r2SCAN+rVV10 gives amorphous SiC₀.₃₇ (ρ = 2.199 g/cm³) (remark: a learned potential made the glass) an E of 119.434 GPa, a mean bond length ⟨d⟩ of 2.142 Å, a ΔEf of 0.333 eV/atom and a scalar pressure of -5.610 GPa. r2SCAN+rVV10 predicts that amorphous Ta95Hf5 oxide (remark: a learned potential made the glass) has a glass-limit thermal conductivity at 300 K from Cahill's formula of 0.80 W/mK, a Cahill minimum lattice thermal conductivity κ_min at high temperature of 0.86 W/mK, a longitudinal sound velocity of 4.20 km/s and a shear wave speed of 2.35 km/s. r2SCAN+rVV10 predicts that amorphous K/Ti-doped SiO₂ (13 cation % K and 6 cation % Ti) (remark: a learned potential made the glass; the cells have voids; this method failed its lab check; its conductivities tend to be low) has a thermal conductivity at 100 K from Allen-Feldman theory of 0.423 W/mK, a thermal conductivity at 150 K from Allen-Feldman theory of 0.579 W/mK, a thermal conductivity at 200 K from Allen-Feldman theory of 0.686 W/mK, a thermal conductivity at 250 K from Allen-Feldman theory of 0.764 W/mK, a thermal conductivity at 400 K from Allen-Feldman theory of 0.903 W/mK and a thermal conductivity at 500 K from Allen-Feldman theory of 0.955 W/mK. r2SCAN+rVV10 gives amorphous Si-Al-Sr-O (cation ratio Si:Al:Sr = 73:15:12) (remark: a learned potential made the glass; this method failed its lab check; its conductivities tend to be low) an Allen–Feldman (AF) thermal conductivity at T = 300 K of 0.887 W/mK and a thermal diffusivity a (T = 300 K) of 0.484 mm²/s. r2SCAN+rVV10 predicts that amorphous silicon-arsenic-selenium (15 at.% Si, 6 at.% As and 79 at.% Se) (remark: a learned potential made the glass; this method failed its lab check; its conductivities tend to be low) has a thermal conductivity at 600 K from Allen-Feldman theory of 0.127 W/mK. r2SCAN+rVV10 gives amorphous Hf₂₈.₆Al₁₀.₆O₃₆.₅N₂₄.₃ (remark: a learned potential made the glass) an average Al Born effective charge Z* of 2.95 e, an average Hf Born effective charge Z* of 4.77 e, an average N Born effective charge Z* of -3.06 e and an average O Born effective charge Z* of -2.55 e. r2SCAN with HSE06's shift gives amorphous In5Se95 (remark: a learned potential made the glass; this method failed a lab check: Tauc gap, between like materials) a computed Tauc-plot optical bandgap of 1.354 eV. r2SCAN with HSE06's shift predicts that amorphous Ti-Al-O (cation ratio Ti:Al = 74:26) (remark: a learned potential made the glass) has a computed Tauc-plot optical bandgap of 4.021 eV and a refractive index n at λ = 633 nm of 2.255.